Calculated properties

- γ-TiH in P4₂/mmc, tetragonal: r2SCAN interband ε2 at 0.5 eV 30, interband ε2 at 0.75 eV 31, interband ε2 at 1 eV 28, interband ε2 at 1.25 eV 25, interband ε2 at 1.5 eV 22, interband ε2 at 2 eV 18
- NbIrP in Pnma, orthorhombic: r2SCAN N(EF) with SOC 0.34 per eV per atom, cohesive energy including spin-orbit coupling 6.20 eV per atom
- MgPtAg₂ in P4/mmm, tetragonal: r2SCAN resistivity–mean free path product along the worst axis 16.8 ×10⁻¹⁶ Ω m²
- HgGaAlSe₄ in I4̄, tetragonal: HSE06 calculated min. direct gap 2.07 eV, calculated band gap including spin-orbit coupling 1.93 eV, calculated Eg^dir (with SOC) 1.93 eV
- Ti₃Ge in Pm3̄n, cubic: r2SCAN shortest Ti–Ti bond length 2.52 Å, shortest Ti–Ge bond length 2.82 Å
- SrTaO₂N in Ama2, orthorhombic: r2SCAN density of states effective mass for electrons 1.4 m_e, effective conduction band density of states (300 K) 4.4e+19 cm^-3, gap to the next-higher conduction band 0.00 eV, effective mass of holes 1.2 m_e, hole density-of-states effective mass 3.1 m_e, VB effective density of states at 300 K 1.4e+20 cm^-3
- Sr₅Pb₃ in I4/mcm, tetragonal: r2SCAN number of electrons in occupied 6s states per Pb atom 1.8, band center ε_6s − EF of occupied Pb states -7.90 eV, number of electrons in occupied 6p states per Pb atom 4.1, band center ε_6p − EF of occupied Pb states -1.02 eV
- MgMn3Pt12 in P4/mmm: r2SCAN calculated band gap 0.00 eV
- MoCrAs2 in Imm2: r2SCAN magnetic moment 0.00 μB/atom
- Rb₄Cd₂PbGe in Amm2, orthorhombic: r2SCAN shifted to the HSE06 gap + spin-orbit coupling calculated absorption threshold measured from the band-gap energy 0.30 eV, direct optical absorption onset E_onset at 10 μm⁻¹ 1.50 eV, α_dir(589 nm) 52 per μm, ideal solar conversion efficiency of a 0.5 micron thick PV cell without phonon-assisted absorption 10.4 %
- C₉H₁₄O₃ in P1̄, triclinic: r2SCAN+rVV10 energy spacing of the two uppermost valence bands 0.12 eV
- CsCeGeTe₃ in Cmcm, orthorhombic: r2SCAN+rVV10 energy above hull (E_hull) 111 meV per atom, E_coh 3.82 eV per atom, density 5.09 g/cc, formation energy per atom including spin-orbit coupling -1.034 eV per atom